Formula  Space group  Functional  Remark  Mixing energy relative to BaIn2O4 and BaGa2O4 in the Fd-3m structure [meV atom⁻¹]
rhombohedral Ba2InGa3O8  R-3m  HSE06  doubtful: it includes the strain energy of another functional's geometry  0.776